DFT results

crystal	symmetry	functional	result
Ag3Ga8Na3 (100)	Immm	r2SCAN	E_surf 0.75 J m-2
Ag7Al3	C2/m	r2SCAN	V/N 16.5 A^3/atom